Relaxed structures from a DFT study of randomly placed Ni atoms on Ru sites in RuAl (Pm-3m); 2.8 per 100 lattice sites, or 6% of the Ru sites

They can include metastable forms, forms that only their symmetry keeps from distorting, and reference structures, such as a clean host or a free molecule. Many lattices were held, and may come from another functional. Learned potentials proposed many of the starting structures, and made any amorphous part.

A periodic cell (106 Al, 6 Ni and 100 Ru atoms), relaxed in PBEsol with the lattice free:
212
Lattice="-0.0022 -11.8881 5.9449 2.9704 -5.9451 -11.8927 14.8524 2.9747 2.9721" pbc="T T T"
Ru 2.972 -5.948 -11.887
Al 4.467 -7.425 -10.398
Ru 2.97 -11.863 -8.92
Ni 2.98 -8.916 -8.916
Ru 5.909 -8.912 -8.874
Ru 2.967 -5.965 -8.922
Ru 5.963 -5.947 -8.917
Ni 8.91 -5.942 -8.927
Ru 11.854 -5.946 -8.917
Al 4.445 -13.374 -7.445
Al 4.466 -10.406 -7.424
Al 7.415 -10.395 -7.432
Al 10.373 -10.395 -7.428
Al 4.454 -7.413 -7.436
Al 7.421 -7.424 -7.438
Al 10.384 -7.434 -7.429
Al 13.366 -7.426 -7.431
Al 4.46 -4.472 -7.433
Al 7.417 -4.463 -7.43
Al 10.404 -4.462 -7.429
Al 13.37 -4.462 -7.427
Al 16.335 -4.455 -7.429
Ru 5.933 -14.834 -5.951
Ru 3.009 -11.884 -5.952
Ru 3.019 -8.913 -5.978
Ru 8.865 -8.914 -5.95
Ru 8.906 -5.942 -5.971
Ru 11.877 -5.949 -5.953
Ru 2.967 -2.978 -5.951
Ru 8.913 -2.974 -5.954
Ru 2.974 -14.863 -5.947
Ni 5.943 -11.899 -5.943
Ru 8.866 -11.888 -5.95
Ru 11.87 -11.887 -5.947
Ni 5.932 -8.911 -5.95
Ru 11.879 -8.918 -5.944
Ru 14.855 -8.909 -5.946
Ru 5.944 -5.963 -5.944
Ru 2.951 -5.944 -5.945
Ru 14.883 -5.943 -5.942
Ru 5.937 -2.967 -5.939
Ru 11.889 -2.967 -5.938
Ru 14.857 -2.978 -5.926
Al 4.46 -16.352 -4.459
Al 7.421 -16.345 -4.467
Al 4.449 -13.378 -4.454
Al 7.431 -13.388 -4.453
Al 10.38 -13.377 -4.463
Al 13.365 -13.369 -4.463
Al 4.461 -10.403 -4.473
Al 7.416 -10.403 -4.47
Al 10.376 -10.402 -4.47
Al 13.367 -10.399 -4.463
Al 16.345 -10.391 -4.461
Al 4.443 -7.419 -4.461
Al 7.43 -7.417 -4.463
Al 10.385 -7.427 -4.471
Al 13.378 -7.421 -4.461
Al 16.35 -7.423 -4.452
Al 1.487 -4.456 -4.458
Al 4.454 -4.459 -4.461
Al 7.425 -4.457 -4.465
Al 10.4 -4.459 -4.465
Al 13.376 -4.464 -4.464
Al 16.349 -4.458 -4.459
Al 10.395 -1.484 -4.455
Al 13.371 -1.482 -4.459
Al 16.336 -1.495 -4.462
Ru 2.968 -14.862 -2.971
Ru 5.942 -14.866 -2.978
Ru 8.909 -14.892 -2.967
Ru 11.876 -14.863 -2.978
Ru 14.849 -14.856 -2.981
Ru 2.97 -11.889 -2.973
Ru 5.939 -11.886 -3.014
Ru 8.904 -11.889 -2.976
Ru 11.877 -11.889 -2.978
Ru 14.854 -11.886 -2.976
Ru 2.976 -8.922 -2.972
Ru 5.938 -8.911 -3.02
Ru 8.904 -8.916 -2.979
Ru 11.88 -8.914 -2.983
Ru 14.855 -8.917 -2.974
Ru 2.961 -5.937 -2.967
Ru 5.939 -5.941 -2.977
Ru 8.913 -5.939 -2.97
Ru 11.887 -5.942 -2.979
Ru 14.868 -5.917 -2.979
Ru 2.978 -2.966 -2.965
Ru 8.906 -2.967 -2.974
Ru 11.909 -2.973 -2.978
Ni 14.853 -2.97 -2.971
Ru 5.94 -2.945 -2.975
Al 4.462 -13.374 -1.491
Al 7.417 -13.378 -1.493
Al 10.393 -13.379 -1.491
Al 13.368 -13.377 -1.485
Al 16.336 -13.38 -1.484
Al 1.484 -10.403 -1.489
Al 4.467 -10.405 -1.498
Al 7.413 -10.404 -1.5
Al 10.391 -10.401 -1.495
Al 13.367 -10.399 -1.494
Al 16.345 -10.397 -1.494
Al 1.479 -7.427 -1.492
Al 4.462 -7.431 -1.499
Al 7.416 -7.428 -1.499
Al 10.399 -7.426 -1.496
Al 13.374 -7.423 -1.498
Al 16.353 -7.422 -1.505
Al 1.477 -4.455 -1.479
Al 10.407 -4.454 -1.495
Al 13.371 -4.46 -1.492
Al 16.35 -4.461 -1.496
Al 4.459 -4.449 -1.484
Al 7.42 -4.449 -1.492
Al 1.489 -1.484 -1.478
Al 4.458 -1.483 -1.476
Al 7.422 -1.485 -1.484
Al 10.397 -1.484 -1.495
Al 13.365 -1.48 -1.486
Ru 2.974 -11.888 -0.001
Ru 5.941 -11.892 0.017
Ru 8.905 -11.89 -0.004
Ru 11.877 -11.886 -0.008
Ru 14.852 -11.887 -0.003
Ru 2.969 -8.912 -0.008
Ru 5.937 -8.919 -0.004
Ru 8.909 -8.912 -0.012
Ru 11.881 -8.916 -0.004
Ru 14.855 -8.914 -0.006
Ru 2.98 -5.944 -0.001
Ru 5.935 -5.939 0.002
Ru 8.903 -5.94 -0.008
Ru 11.881 -5.946 0
Ru 14.858 -5.941 -0.009
Ru 2.962 -2.976 0.009
Ru 5.938 -2.965 0.005
Ru 8.914 -2.976 -0.002
Ru 11.885 -2.967 0
Ru 14.854 -2.969 -0.026
Ru 2.98 0.004 -0.005
Ru 5.939 -0.002 0.004
Ru 8.903 -0.003 -0.003
Ru 11.878 0.003 0.004
Ru 14.855 0.001 0.001
Al 1.486 -13.379 1.487
Al 4.452 -13.374 1.484
Al 7.424 -13.376 1.482
Al 1.49 -10.407 1.487
Al 4.454 -10.403 1.48
Al 7.425 -10.403 1.477
Al 10.388 -10.404 1.487
Al 13.368 -10.407 1.487
Al 16.333 -10.406 1.487
Al 1.488 -7.422 1.496
Al 4.456 -7.432 1.496
Al 7.419 -7.433 1.485
Al 10.39 -7.431 1.488
Al 13.371 -7.429 1.484
Al 1.493 -4.461 1.503
Al 10.391 -4.459 1.487
Al 13.374 -4.454 1.48
Al 4.446 -4.449 1.509
Al 7.416 -4.449 1.493
Al 4.444 -1.486 1.492
Al 7.421 -1.485 1.485
Al 10.389 -1.481 1.491
Al 13.373 -1.481 1.49
Al 7.424 1.484 1.481
Al 10.389 1.482 1.492
Al 13.372 1.484 1.494
Ru 2.994 -11.891 2.972
Ni 5.938 -11.886 2.972
Ru 8.88 -11.887 2.969
Ru 11.882 -11.89 2.969
Ru 14.852 -11.911 2.974
Ru 2.972 -8.921 2.973
Ru 5.943 -8.946 2.963
Ru 8.902 -8.918 2.974
Ru 11.881 -8.915 2.971
Ru 14.852 -8.914 2.97
Ru 2.968 -5.941 3.013
Ru 5.937 -5.943 2.974
Ru 8.903 -5.942 2.974
Ru 11.883 -5.937 2.971
Ru 14.855 -5.943 2.978
Ru 8.902 -2.966 2.977
Ru 11.878 -2.974 2.969
Ru 14.856 -2.967 2.979
Ru 5.93 -2.942 2.975
Ru 11.886 0 2.977
Ru 14.855 0.005 3.005
Al 4.463 -7.442 4.448
Al 1.488 -10.403 4.458
Al 4.455 -10.398 4.462
Al 7.419 -10.405 4.464
Al 10.389 -10.407 4.454
Al 13.369 -10.408 4.458
Al 7.409 -7.431 4.46
Al 10.395 -7.426 4.457
Al 13.365 -7.434 4.459
Al 10.39 -4.454 4.463
Al 13.368 -4.447 4.461
Al 13.366 -1.483 4.459
Ru 5.935 -8.923 5.945
Ru 8.913 -8.908 5.943
Ru 11.88 -8.923 5.948
Ru 14.853 -8.914 5.945
Ru 11.882 -5.94 5.944
Ru 14.848 -5.948 5.94
Al 13.369 -7.431 7.43

A periodic cell (106 Al, 6 Ni and 100 Ru atoms), relaxed in PBEsol with the lattice free:
212
Lattice="-2.9712 5.9482 -11.8889 2.9751 -11.8939 -5.9444 -14.8623 -2.9715 0.0029" pbc="T T T"
Ru -0.02 -5.949 -17.828
Al -7.426 -4.462 -16.351
Al -13.366 -7.435 -16.345
Al -10.399 -7.433 -16.346
Al -7.422 -7.434 -16.341
Al -4.462 -7.445 -16.326
Al -4.457 -4.462 -16.346
Al -1.483 -4.461 -16.347
Ru -11.856 -8.921 -14.858
Ni -8.908 -8.922 -14.856
Ru -8.918 -5.964 -14.866
Ru -5.945 -5.952 -14.86
Ru -14.858 -5.945 -14.853
Ru -11.881 -5.947 -14.856
Ru -2.97 -5.948 -14.887
Ru 0.005 -5.944 -14.871
Ru -14.861 -2.974 -14.858
Ru -11.885 -2.971 -14.859
Ru -8.911 -2.974 -14.86
Ru -5.944 -2.974 -14.854
Ru -2.972 -2.977 -14.858
Al -13.367 -10.405 -13.374
Al -10.401 -10.411 -13.374
Al -13.367 -7.44 -13.376
Al -10.391 -7.436 -13.376
Al -7.438 -7.424 -13.378
Al -4.457 -7.442 -13.375
Al -1.48 -7.427 -13.387
Al -13.373 -4.453 -13.366
Al -10.394 -4.459 -13.369
Al -7.431 -4.469 -13.368
Al -4.457 -4.479 -13.375
Al -1.485 -4.472 -13.376
Al -16.347 -1.489 -13.368
Al -13.375 -1.487 -13.368
Al -10.396 -1.489 -13.367
Al -7.431 -1.489 -13.366
Al -4.458 -1.49 -13.367
Al -1.485 -1.486 -13.367
Al -7.43 1.497 -13.364
Al -4.46 1.495 -13.368
Ru -11.88 -8.914 -11.888
Ru -8.886 -8.921 -11.924
Ni -5.953 -8.919 -11.897
Ni -2.964 -8.92 -11.892
Ru -0.02 -8.915 -11.89
Ru -5.939 -5.984 -11.889
Ru -2.97 -5.987 -11.89
Ru 0.005 -5.952 -11.891
Ru -14.856 -5.946 -11.886
Ru -11.887 -5.945 -11.887
Ru -8.916 -5.947 -11.887
Ru -14.861 -2.97 -11.857
Ru -11.886 -2.971 -11.879
Ru -8.915 -2.97 -11.858
Ru -5.945 -2.978 -11.887
Ru -2.974 -2.983 -11.893
Ru -14.862 -0.002 -11.889
Ru -11.886 0.01 -11.887
Ru -8.912 -0.001 -11.882
Ru -5.942 0.005 -11.887
Ru -2.971 0 -11.879
Ru -14.857 2.976 -11.883
Ru -11.887 2.972 -11.856
Ru -8.916 2.978 -11.871
Ru -5.944 2.998 -11.877
Ru -2.974 2.98 -11.889
Al -13.374 -10.403 -10.405
Al -10.395 -10.398 -10.408
Al -7.433 -10.405 -10.402
Al -4.457 -10.397 -10.414
Al -13.373 -7.427 -10.399
Al -10.392 -7.431 -10.403
Al -7.44 -7.426 -10.402
Al -4.459 -7.441 -10.416
Al -1.478 -7.427 -10.4
Al -13.373 -4.451 -10.392
Al -10.401 -4.451 -10.395
Al -7.43 -4.463 -10.404
Al -4.458 -4.469 -10.405
Al -1.487 -4.464 -10.406
Al -16.345 -1.481 -10.397
Al -13.374 -1.484 -10.397
Al -10.404 -1.483 -10.396
Al -7.426 -1.485 -10.399
Al -4.461 -1.49 -10.4
Al -1.485 -1.494 -10.406
Al -16.343 1.488 -10.397
Al -13.378 1.485 -10.398
Al -10.397 1.487 -10.391
Al -7.431 1.494 -10.381
Al -4.461 1.494 -10.39
Al -4.462 4.455 -10.391
Ru -5.941 -8.918 -8.96
Ru -2.974 -8.919 -8.962
Ru -11.883 -11.888 -8.919
Ru -8.918 -11.901 -8.91
Ru -5.943 -11.89 -8.918
Ru -11.891 -8.918 -8.915
Ru -8.913 -8.917 -8.923
Ru 0.005 -8.919 -8.919
Ru -2.971 -5.95 -8.918
Ru -14.864 -5.921 -8.916
Ru -11.886 -5.934 -8.916
Ru -8.917 -5.912 -8.912
Ru -5.949 -5.944 -8.919
Ru 0.007 -5.942 -8.913
Ni -14.859 -2.972 -8.914
Ru -11.887 -2.963 -8.912
Ni -8.918 -2.966 -8.911
Ru -5.968 -2.973 -8.915
Ru -2.973 -2.97 -8.917
Ru -14.859 -0.019 -8.913
Ru -11.893 0.015 -8.919
Ru -8.919 -0.021 -8.914
Ru -5.945 -0.003 -8.915
Ru -2.943 -0.004 -8.922
Ru -8.954 2.968 -8.863
Ru -5.949 2.975 -8.874
Ru -2.966 2.969 -8.91
Al -10.408 -13.386 -7.424
Al -10.402 -10.4 -7.433
Al -7.423 -10.4 -7.44
Al -4.456 -10.402 -7.44
Al -1.485 -10.402 -7.438
Al 1.489 -10.407 -7.429
Al -13.375 -7.422 -7.43
Al -10.398 -7.427 -7.437
Al -7.43 -7.431 -7.441
Al -4.457 -7.441 -7.445
Al -1.485 -7.441 -7.437
Al 1.487 -7.439 -7.428
Al -13.372 -4.454 -7.434
Al -7.431 -4.451 -7.427
Al -4.462 -4.456 -7.436
Al -1.486 -4.454 -7.434
Al -10.404 -4.447 -7.43
Al -13.375 -1.481 -7.43
Al -10.405 -1.475 -7.429
Al -7.426 -1.469 -7.425
Al -4.46 -1.477 -7.432
Al -1.487 -1.487 -7.43
Al -10.41 1.472 -7.435
Al -7.432 1.49 -7.428
Al -4.451 1.481 -7.439
Al -1.486 1.486 -7.429
Ru -14.862 -2.972 -5.971
Ru -11.89 -2.97 -5.951
Ru -8.915 -2.959 -5.972
Ru -11.887 -11.896 -5.94
Ru -8.913 -11.887 -5.949
Ru -5.94 -11.895 -5.942
Ru -2.943 -11.891 -5.945
Ni 0 -11.896 -5.94
Ru -11.887 -8.914 -5.944
Ru -8.914 -8.917 -5.944
Ru -5.944 -8.915 -5.949
Ru -2.969 -8.926 -5.948
Ru 0.002 -8.944 -5.944
Ru -11.886 -5.946 -5.937
Ru -8.916 -5.941 -5.946
Ru -5.94 -5.948 -5.944
Ru -2.975 -5.947 -5.948
Ru -0.001 -5.947 -5.948
Ru -5.943 -2.966 -5.946
Ru -2.977 -2.976 -5.941
Ru 0.002 -2.969 -5.946
Ru -14.864 -0.003 -5.941
Ru -11.892 0.01 -5.942
Ru -8.914 0.036 -5.944
Ru -5.942 0.044 -5.941
Ru -2.972 0.003 -5.95
Al -10.401 -10.406 -4.455
Al -7.425 -10.406 -4.46
Al -13.377 -7.438 -4.455
Al -10.397 -7.433 -4.452
Al -7.427 -7.434 -4.457
Al -4.457 -7.44 -4.457
Al -1.486 -7.442 -4.463
Al 1.485 -7.438 -4.459
Al -7.434 -4.452 -4.466
Al -4.46 -4.459 -4.455
Al -1.487 -4.461 -4.459
Al -13.378 -4.449 -4.461
Al -10.394 -4.447 -4.462
Al -13.379 -1.49 -4.464
Al -10.399 -1.481 -4.466
Al -7.43 -1.474 -4.466
Al -4.459 -1.476 -4.457
Al -1.487 -1.481 -4.46
Al -1.492 1.482 -4.46
Al -4.447 1.483 -4.449
Ru -2.972 -5.951 -2.969
Ru -0.005 -5.951 -2.969
Ru -11.888 -5.939 -2.973
Ru -8.913 -5.944 -2.965
Ru -5.945 -5.942 -2.968
Ru -14.868 -2.971 -2.967
Ru -11.886 -2.965 -2.972
Ru -8.911 -2.966 -2.972
Ru -5.948 -2.972 -2.973
Ru -2.972 -2.97 -2.969
Ru 0.004 -2.977 -2.973
Ru -5.945 0 -2.969
Ru -2.97 -0.004 -2.94
Al -13.378 -4.452 -1.482
Al -10.402 -4.45 -1.482
Al -7.427 -4.45 -1.476
Al -10.396 -1.49 -1.477
Al -7.429 -1.488 -1.474
Al -4.459 -1.491 -1.476
Al -1.489 -1.487 -1.481

A periodic cell (106 Al, 6 Ni and 100 Ru atoms), relaxed in PBEsol with the lattice free:
212
Lattice="-0.0006 -5.9446 11.8868 -8.9256 8.923 5.9469 -11.8999 -8.9219 -2.9735" pbc="T T T"
Al -13.391 -7.435 -1.487
Al -10.405 -7.439 -1.492
Ru -11.9 -8.92 0.001
Ru -11.897 -5.95 -0.005
Ru -14.875 -5.943 -0.001
Ru -8.928 -5.945 -0.035
Ru -8.925 -2.977 -0.009
Ru -5.943 -2.968 0.003
Al -13.392 -7.441 1.494
Al -10.406 -7.438 1.484
Al -16.363 -4.451 1.485
Al -13.392 -4.458 1.486
Al -10.407 -4.458 1.48
Al -7.443 -4.459 1.477
Al -4.457 -4.459 1.488
Al -13.394 -1.487 1.491
Al -10.416 -1.492 1.488
Al -7.44 -1.49 1.484
Al -4.457 -1.485 1.496
Al -1.491 -1.484 1.493
Al -4.455 1.492 1.486
Ru -17.85 0.035 2.938
Ru -11.9 -8.923 2.977
Ru -8.926 -8.921 3.002
Ru -14.879 -5.955 2.97
Ru -8.923 -5.954 2.966
Ru -11.899 -5.937 2.965
Ru -5.954 -5.949 2.962
Ru -17.849 -2.966 2.972
Ru -14.872 -2.978 2.979
Ru -11.9 -2.98 2.997
Ru -8.93 -2.974 2.972
Ru -5.95 -2.975 2.976
Ru -2.976 -2.972 3.004
Ru -14.885 0.008 2.966
Ru -11.899 -0.007 2.976
Ru -8.925 0.002 2.971
Ru -5.955 0.005 2.969
Ru -2.975 -0.001 2.982
Ru -8.93 2.975 2.973
Ru -5.948 2.979 2.974
Al -13.374 -10.401 4.463
Al -10.419 -10.412 4.463
Al -13.384 -7.432 4.455
Al -10.417 -7.431 4.454
Al -7.442 -7.431 4.459
Al -16.359 -4.461 4.465
Al -13.391 -4.471 4.461
Al -10.404 -4.47 4.459
Al -7.445 -4.467 4.462
Al -4.466 -4.461 4.461
Al -19.33 -1.479 4.455
Al -16.363 -1.483 4.457
Al -13.389 -1.489 4.457
Al -10.409 -1.492 4.46
Al -7.44 -1.492 4.464
Al -4.465 -1.484 4.466
Al -1.493 -1.48 4.466
Al -16.366 1.484 4.458
Al -13.388 1.479 4.463
Al -10.417 1.484 4.461
Al -7.437 1.49 4.462
Al -4.462 1.482 4.465
Al -13.387 4.463 4.461
Al -10.419 4.462 4.459
Al -7.436 4.472 4.456
Ru -11.896 -11.885 5.943
Ni -14.869 -8.922 5.937
Ru -11.896 -8.906 5.942
Ni -8.935 -8.932 5.947
Ru -14.873 -5.974 5.944
Ru -8.929 -5.981 5.943
Ru -11.899 -5.929 5.941
Ru -5.95 -5.946 5.945
Ru -17.847 -2.971 5.948
Ru -14.85 -2.975 5.945
Ni -11.894 -2.978 5.944
Ru -8.949 -2.981 5.945
Ru -5.932 -2.977 5.941
Ni -2.977 -2.965 5.949
Ru -0.03 -2.972 5.935
Ru -17.852 0.003 5.94
Ru -14.871 -0.011 5.948
Ru -11.898 -0.029 5.944
Ru -8.928 -0.003 5.944
Ru -5.945 -0.001 5.948
Ru -14.879 2.974 5.942
Ru -11.897 2.972 5.947
Ru -8.924 2.979 5.949
Ru -5.952 2.985 5.945
Ru -11.898 5.95 5.949
Ru -2.975 -0.029 5.983
Ru -8.929 5.948 5.951
Al -13.376 -10.408 7.418
Al -10.424 -10.405 7.422
Al -16.365 -7.427 7.434
Al -13.381 -7.427 7.427
Al -10.418 -7.433 7.43
Al -7.438 -7.437 7.429
Al -4.463 -7.426 7.427
Al -16.364 -4.46 7.435
Al -13.391 -4.47 7.424
Al -10.406 -4.47 7.426
Al -7.442 -4.466 7.426
Al -4.461 -4.454 7.431
Al -1.482 -4.452 7.437
Al -19.332 -1.484 7.44
Al -16.368 -1.489 7.436
Al -13.386 -1.487 7.43
Al -10.405 -1.488 7.432
Al -7.436 -1.49 7.428
Al -4.469 -1.488 7.428
Al -16.371 1.482 7.423
Al -13.387 1.48 7.428
Al -10.413 1.481 7.431
Al -7.429 1.485 7.431
Al -4.463 1.487 7.431
Al -10.418 4.464 7.442
Al -7.431 4.469 7.439
Ru -11.896 -14.86 8.91
Ru -11.878 -11.896 8.924
Ni -8.927 -11.892 8.901
Ru -8.927 -8.954 8.874
Ru -14.872 -8.919 8.877
Ru -11.9 -8.925 8.905
Ru -5.955 -8.924 8.908
Ru -8.924 -5.958 8.914
Ru -14.882 -5.949 8.921
Ru -11.901 -5.936 8.917
Ru -5.948 -5.945 8.922
Ru -2.973 -5.935 8.911
Ru -17.852 -2.971 8.934
Ru -14.869 -2.971 8.908
Ru -11.903 -2.978 8.888
Ru -8.929 -2.976 8.914
Ru -5.945 -2.971 8.91
Ru -2.973 -2.933 8.877
Ru -14.884 0.002 8.925
Ru -11.899 -0.003 8.912
Ru -8.917 0.006 8.923
Ru -5.928 0.004 8.92
Ru -11.903 2.978 8.922
Ru -8.921 2.973 8.916
Ru -5.946 2.972 8.921
Ru -8.924 5.956 8.925
Ru -17.851 -5.939 8.952
Al -13.389 -10.401 10.393
Al -10.414 -10.398 10.394
Al -7.439 -10.402 10.394
Al -16.361 -7.436 10.396
Al -13.391 -7.437 10.394
Al -10.415 -7.443 10.392
Al -7.442 -7.443 10.394
Al -4.456 -7.43 10.396
Al -13.395 -4.454 10.404
Al -10.413 -4.457 10.399
Al -7.441 -4.458 10.398
Al -19.343 -4.442 10.411
Al -16.367 -4.445 10.41
Al -4.45 -4.446 10.393
Al -1.483 -4.448 10.391
Al -16.37 -1.493 10.41
Al -13.391 -1.485 10.403
Al -10.42 -1.486 10.395
Al -7.432 -1.487 10.398
Al -4.458 -1.489 10.396
Al -13.389 1.493 10.407
Al -10.416 1.494 10.407
Al -7.43 1.494 10.414
Al -10.414 4.461 10.403
Al -7.432 4.466 10.411
Ru -14.879 -8.914 11.885
Ru -11.906 -8.918 11.89
Ni -17.852 -5.93 11.893
Ru -14.901 -5.947 11.884
Ru -11.903 -5.948 11.884
Ru -8.931 -5.946 11.889
Ru -5.948 -5.944 11.883
Ru -2.974 -5.943 11.889
Ru -17.853 -2.964 11.93
Ru -14.887 -2.969 11.894
Ru -11.902 -2.969 11.886
Ru -8.924 -2.966 11.889
Ru -5.949 -2.973 11.889
Ru -2.97 -2.964 11.878
Ru -14.901 0.006 11.884
Ru -11.905 0.006 11.89
Ru -8.932 -0.002 11.885
Ru -5.946 0.004 11.886
Ru -11.9 3.006 11.891
Ru -8.925 2.986 11.895
Al -16.363 -7.428 13.376
Al -19.344 -4.45 13.369
Al -13.395 -4.458 13.368
Al -10.421 -4.456 13.371
Al -7.439 -4.453 13.372
Al -16.363 -4.45 13.369
Al -16.362 -1.487 13.372
Al -13.395 -1.482 13.37
Al -10.422 -1.481 13.374
Al -7.435 -1.475 13.377
Al -4.458 -1.477 13.367
Al -10.416 1.498 13.373
Al -7.44 1.49 13.371
Ru -14.894 -2.972 14.867
Ru -11.907 -2.971 14.858
Ru -11.901 0.007 14.861
Ru -8.925 0.01 14.861
Ru -5.95 0.035 14.86
Ru -8.9 2.974 14.861
Al -10.413 1.498 16.346
Al -7.436 1.496 16.353
